With rev-vdW-DF2, we obtain for a neutral Vac_W center (site 1 of 3) in W₃VS₄Se₄ [Cm] (24-atom host supercell) an electronic DOS in a window of about ±0.4 eV centered on the Fermi energy of 0.448 states/eV per atom.